Formula	Symmetry	System	Theory	Remark	Result
AlOs	Pm-3m	helium trapped by the osmium vacancy, He next to 8 Al and 6 Os, including the vacancy's formation, He taken from He gas, removed Os referred to the pure element	r2SCAN	not checked against measurements	solution energy without ZPE correction 3.11 eV; ZPE-corrected solution energy 3.19 eV
a-GeS2	-	one CH4 molecule, at one cell's lowest site, centred 3.13 Å from the nearest atom of the undisturbed glass, closest contact H to S 2.91 Å	r2SCAN on r2SCAN+rVV10 geometries	not checked against measurements; a learned potential made the glass	solution energy E_sol (gas-phase reference, negative = bound) 0.04 eV
trinickel silicide	Pm-3m	Ti_Ni defect, rich limits set by the pure elements or spontaneous vacancies, ignoring other compounds	PBEsol on r2SCAN geometries	not checked against measurements	defect formation energy of dissolved Ti, Ni-rich chemical potentials, bulk Ti reference -0.02 eV; defect formation energy of dissolved Ti, Si-rich chemical potentials, bulk Ti reference -0.73 eV
extra molybdenum atom in a bond-switched, ordinary-density glassy SiO2 model	-	charge 0, mean over cells' lowest sites	HSE06 on r2SCAN geometries	not checked against measurements; the glass is a bond-switching model	E_sol (ref. free Mo atom) -0.68 eV
tantalum disilicide	P6_222	La_Si defect, rich limits set by the pure elements or spontaneous vacancies, ignoring other compounds	optB86b-vdW on r2SCAN geometries	not checked against measurements	defect formation energy of dissolved La, Ta-rich chemical potentials, bulk La reference 4.00 eV; defect formation energy of dissolved La, Si-rich chemical potentials, bulk La reference 4.68 eV
pentatitanium trisilicide	P6_3/mcm	boron trapped by the titanium vacancy, the lowest of the inequivalent Ti sites, B next to 1 Si and 8 Ti, one Si atom moved from its own site to a site of Ti, including the vacancy's formation, B taken from α-rhombohedral B, removed Ti referred to the pure element	RPBE on rescaled r2SCAN geometries	not checked against measurements; a site further from the vacancy may bind it more	solution energy without ZPE correction 2.65 eV
ruthenium monosilicide	Pm-3m	In_i defect	RPBE on r2SCAN geometries	not checked against measurements; it pushes an atom of Si off its site	solution energy of In relative to bulk In 7.62 eV
Ta2AlC	P63/mmc	Cl trapped at a vacancy of Ta, Cl next to 3 Al and 1 Ta, including the vacancy's formation, Cl taken from Cl2 gas, removed Ta referred to the pure element	r2SCAN+rVV10 on rescaled r2SCAN geometries	not checked against measurements	solution energy without ZPE correction 3.74 eV; dissolution energy with r2SCAN zero-point correction 3.76 eV
rhodium monosilicide	Pnma	Be_Si defect	PBEsol on r2SCAN geometries	not checked against measurements	solution energy of Be relative to bulk Be and bulk Si 1.20 eV
interstitial La in amorphous GeO2	-	charge +1, Fermi level at mid-gap, mean over cells' lowest sites	HSE06 on r2SCAN geometries	not checked against measurements; a learned potential made the glass	E_sol (ref. free La atom) -10.54 eV
N3Ta4	I4/mmm	F_i defect, most stable site, F taken from F2 gas	RPBE on rescaled r2SCAN geometries	not checked against measurements	solution energy without ZPE correction 0.52 eV; dissolution energy with r2SCAN zero-point correction 0.55 eV
Ta2C	P-3m1	In on C's site, rich limits set by the pure elements or spontaneous vacancies, ignoring other compounds	RPBE on r2SCAN geometries	not checked against measurements	defect formation energy of dissolved In, Ta-rich chemical potentials, bulk In reference 7.70 eV; defect formation energy of dissolved In, C-rich chemical potentials, bulk In reference 9.69 eV
tantalum(III) nitride	P-6m2	bromine trapped by the tantalum vacancy, Br next to 6 N and 7 Ta, including the vacancy's formation, Br taken from Br2 gas, removed Ta referred to the pure element	PBEsol on rescaled r2SCAN geometries	not checked against measurements	solution energy without ZPE correction 7.36 eV; dissolution energy with r2SCAN zero-point correction 7.39 eV
AlNTi2	P6_3/mmc	B_i defect, most stable site, B next to 3 Al and 6 Ti, B taken from B2H6 with release of H2	PBEsol on rescaled r2SCAN geometries	not checked against measurements	solution energy without ZPE correction 1.06 eV; dissolution energy with r2SCAN zero-point correction 0.71 eV
interstitial Ir in amorphous CaMgSi2O6	-	charge 0, mean over cells' lowest sites	PBEsol on r2SCAN geometries	not checked against measurements; a learned potential made the glass	solution energy relative to bulk Ir 4.11 eV; E_sol (ref. free Ir atom) -4.27 eV
molybdenum mononitride	Pnma	In_N defect, rich limits set by the pure elements or spontaneous vacancies, ignoring other compounds	r2SCAN	not checked against measurements; the perfect host can distort, which makes this less sure	defect formation energy of dissolved In, Mo-rich chemical potentials, bulk In reference 8.57 eV; defect formation energy of dissolved In, N-rich chemical potentials, bulk In reference 9.59 eV
hafnium(IV) carbide	Fm-3m	Ir_Hf defect, rich limits set by the pure elements or spontaneous vacancies, ignoring other compounds	RPBE on r2SCAN geometries	not checked against measurements	defect formation energy of dissolved Ir, Hf-rich chemical potentials, bulk Ir reference 3.55 eV; defect formation energy of dissolved Ir, C-rich chemical potentials, bulk Ir reference 2.43 eV
Ta	Im-3m	Hf on Ta's site	PBEsol on r2SCAN geometries	not checked against measurements	solution energy of Hf relative to bulk Hf 0.41 eV
AlN2Ti	I4_1/amd	Os_N defect, an ordered alloy	r2SCAN	not checked against measurements	solution energy of Os relative to bulk Os and N2 10.36 eV
dinickel silicide	Pnma	chlorine trapped by the silicon vacancy, Cl next to 9 Ni, including the vacancy's formation, Cl taken from Cl2 gas, removed Si referred to the pure element	PBEsol on rescaled r2SCAN geometries	not checked against measurements	solution energy without ZPE correction 3.68 eV; dissolution energy with r2SCAN zero-point correction 3.70 eV
trimolybdenum silicide	Pm-3n	Na_Si defect, rich limits set by the pure elements or spontaneous vacancies, ignoring other compounds	PBEsol on r2SCAN geometries	not checked against measurements	defect formation energy of dissolved Na, Mo-rich chemical potentials, bulk Na reference 3.50 eV; defect formation energy of dissolved Na, Si-rich chemical potentials, bulk Na reference 4.98 eV
zirconium disilicide	Cmcm	Hf_Si defect, the lowest of the inequivalent sites	PBEsol on r2SCAN geometries	not checked against measurements	solution energy of Hf relative to bulk Hf and bulk Si 1.40 eV
TiAl	P4/mmm	He trapped at a vacancy of Al, He next to 5 Ti and 7 Al, one Ti atom moved from its own site to a site of Al, including the vacancy's formation, He taken from He gas, removed Al referred to the pure element	RPBE on rescaled r2SCAN geometries	not checked against measurements; run without spin, though r2SCAN would give the crystal moments	solution energy without ZPE correction 4.04 eV; dissolution energy with r2SCAN zero-point correction 4.10 eV
interstitial Ru in amorphous TeO2	-	charge +4, Fermi level at mid-gap, mean over cells' lowest sites	DD-PBE0 on r2SCAN geometries	not checked against measurements; a learned potential made the glass	E_sol (ref. free Ru atom) -3.88 eV
AlMo3	Pm-3n	Pt_Mo defect	RPBE on r2SCAN geometries	not checked against measurements	solution energy of Pt relative to bulk Pt and bulk Mo 0.29 eV
tantalum heminitride	P-31m	Be_Ta defect	r2SCAN	not checked against measurements	solution energy of Be relative to bulk Be and bulk Ta 2.30 eV
hafnium diboride	P6/mmm	Pt_i defect	PBEsol on r2SCAN geometries	not checked against measurements; may not be converged with the cell's size; it pushes an atom of B off its site	solution energy of Pt relative to bulk Pt 8.32 eV
moly disilicide	I4/mmm	boron trapped by the molybdenum vacancy, B next to 4 Si and 3 Mo, including the vacancy's formation, B taken from α-rhombohedral B, removed Mo referred to the pure element	r2SCAN+rVV10 on rescaled r2SCAN geometries	not checked against measurements; vacancy energies converge slowly with the cell's size in this crystal	solution energy without ZPE correction 5.51 eV
interstitial W in amorphous GeSe	-	charge +1, Fermi level at mid-gap, mean over cells' lowest sites	DD-PBE0 on r2SCAN geometries	not checked against measurements; a learned potential made the glass	E_sol (ref. free W atom) -6.90 eV
interstitial Mo in amorphous GeSe	-	charge +4, Fermi level at mid-gap, mean over cells' lowest sites	DD-PBE0 on r2SCAN geometries	not checked against measurements; a learned potential made the glass; charge or spin leaves the guest in some cells	E_sol (ref. free Mo atom) -4.05 eV
TiB2	P6/mmm	Mn on Ti's site	optB86b-vdW on r2SCAN geometries	not checked against measurements; may not be converged with the cell's size	solution energy of Mn relative to bulk Mn and bulk Ti 3.12 eV
interstitial Ir in amorphous GeSe	-	charge +3, Fermi level at mid-gap, mean over cells' lowest sites	PBEsol on r2SCAN geometries	not checked against measurements; a learned potential made the glass	solution energy relative to bulk Ir 0.15 eV; E_sol (ref. free Ir atom) -8.23 eV